| compound | case | theory | remark | result |
|---|---|---|---|---|
| (110) surface of molybdenum with a 2×1 superstructure of oxygen in threefold hollows at half-monolayer coverage | F atom (in F5W; bonded to W, and to Mo of the surface; one of 2 alike) of the adsorbed product of the step WF6 → WF5* + F*, areal coverage of 0.89 per square nanometer | r2SCAN+rVV10 | the product may have lower forms | bond length F-W 2.16 Å; bond length F-Mo (to the surface) 2.13 Å; height above the adsorbate-free surface's top heavy atom 0.8 Å |
| amorphous SiO2 surface at a coverage of 4.1 OH per nm² | F atom (in F5W; bonded to W; one of 5 alike) of reacted WF6 (split into F5W (on O) and F (on Si)), areal coverage of 0.69 per square nanometer | r2SCAN+rVV10 | one small patch, and a learned potential made the glass; the surface is metastable, as it has a lower form; other products may be lower | bond length F-W 1.84 Å; height above the adsorbate-free surface's top heavy atom 2.0 Å |
| gaseous tetrafluorooxotungsten (WOF4) | F atom (bonded to W; one of 4 alike), isolated-molecule calculation | r2SCAN+rVV10 | - | bond length F-W 1.85 Å |
| (0001)-oriented wurtzite-phase ZnO, surface-hydroxylated to 5.6 bridging OH groups/nm² | F atom (in F5W; bonded to W; one of 4 alike) of the adsorbed product of the step O-H* + WF6 → O-WF5* + HF, areal coverage of 0.92 per square nanometer | r2SCAN+rVV10 | the slab has an unscreened polarization field; the product may have lower forms | bond length F-W 1.89 Å; height above the adsorbate-free surface's top heavy atom 2.7 Å |
| bare Ru(0001) surface | F atom (in F3W; bonded to W) of the adsorbed product of the step WF4* → WF3* + F* (earlier: WF6 dissociates at its bond to F, then the fragment gives F to the face), areal coverage of 0.99 per square nanometer | r2SCAN+rVV10 | the product may have lower forms | bond length F-W 1.88 Å; height above the adsorbate-free surface's top heavy atom 3.8 Å |
| bare monoclinic HfO2(001) | F atom (in F5W; bonded to W, and to 2 Hf of the surface) of reacted WF6 (split into F5OW (with O from the slab, on Hf) and F (on Hf)), coverage 0.95 per nm² | r2SCAN+rVV10 | the surface is metastable, as it has a lower form; other products may be lower | bond length F-W 1.99 Å; shortest bond length F-Hf (to the surface) 2.31 Å; longest bond length F-Hf (to the surface) 2.61 Å; height above the adsorbate-free surface's top heavy atom 0.7 Å |
| a-Al2O3 with F coverage of 7.2 nm⁻² | F atom (bonded to W, and to Al of the surface; one of 3 alike) of intact adsorbed WF6, areal coverage of 0.90 per square nanometer | r2SCAN+rVV10 | one small patch, and a learned potential made the glass; the surface is metastable, as it has a lower form; a bond of the surface opens | bond length F-W 2.01 Å; bond length F-Al (to the surface) 2.00 Å; height above the adsorbate-free surface's top heavy atom -1.5 Å |